First-principles data

At the r2SCAN+U fit to orders, Monte Carlo level, Tl2MnPdF6 [P4/mmm] shows a T_N (fit to magnetic configurations) of 508 K.

At the r²SCAN level, Sr2FeRuO6 [P4/mbm] (remark: the magnetic order is undecided) shows a net magnetic moment μ of 0.70 μB per atom.

According to r2SCAN+U, MnGe2F6 [Ibam] has a theoretical E_g (direct) of 4.49 eV.

At the r2SCAN+rVV10 level, NbReO4Cl4 [C2] shows a theoretical electronic band gap of an unsupported layer of 1.46 eV.

At the r²SCAN level, YPt2Si [Cmcm] shows a mean atomic volume of 17.3 Å3/atom.

According to r2SCAN+rVV10, Sr(OH)Cl [P6_3mc] has a mass per unit volume of 3.19 g cm⁻³ and a crystal binding energy relative to isolated atoms of 4.51 eV per atom.

At the r2SCAN+U level, FeNbBr6 [C2/m] shows a theoretical E_g (direct) of 0.39 eV.

According to G0W0 with the Bethe-Salpeter equation (from r2SCAN), CaBeF4 [I4_1/a] has a theoretical optical band gap (G0W0-BSE) of 11.88 eV, a lowest zero-momentum exciton energy E_X (G0W0/BSE) of 11.88 eV and a theoretical exciton binding energy included in the optical gap of 1.19 eV.

At the GGA-PBE level, Ra(IO3)2 [C2/c] shows a mean atomic volume of 20.9 Å3/atom.

According to r²SCAN, BaO2H2(O2) [C2/c] has a net magnetic moment μ of 0.00 μB per atom.

According to r²SCAN, LiLu2NbO6 [P2_1/c] has a formation energy from the elements of -3.31 eV per atom.

At the r²SCAN level, LiCa2ReH6 [Fm-3m] shows a bulk modulus of 73 GPa.